Computed values

## TiIrCo$_2$ (space group P4/mmm, no. 123)
PBEsol results
electron-phonon resistivity at 300 K: 15.9 uOhm cm

## Cs$_2$PuBr$_6$ (space group P-3m1, no. 164)
PBEsol results
magnetization M: 0.44 Bohr magnetons per atom

## SrAl$_2$TeSe$_3$ (space group Aem2, no. 39)
PBEsol results
CBM effective mass: 0.40 m₀

## BeCd$_4$Se$_3$Te$_2$ (space group Imm2, no. 44), at 1 GPa
r2SCAN results
remark: without LO-TO splitting
highest optical phonon frequency at Γ: 443 cm⁻¹

## MoGe (space group P4/nmm)
PBEsol results
remark: doubtful
Drude plasma energy ħω_p along the c axis: 3.134 eV

## RbZnInBr$_6$ (space group P312, no. 149)
PBEsol+D3(BJ) results
volume: 32.1 Å³ per atom

## AgCd$_2$GaSe$_2$S$_2$ (space group Fmm2, no. 42)
r2SCAN+D3(BJ)-ATM results
remark: doubtful: it includes the strain energy of another functional's geometry
formation energy referenced to the I-42m phases of AgCd$_2$GaS$_4$ and AgCd$_2$GaSe$_4$: 5.047 meV/atom

## β-beryllia, +1.5% biaxial strain in the (110) plane
HSE06 results
calculated minimum vertical band gap: 8.898 eV
measured: unstrained BeO (P63mc): band gap 10.59 eV (ground-state structure, not zinc-blende; at Γ)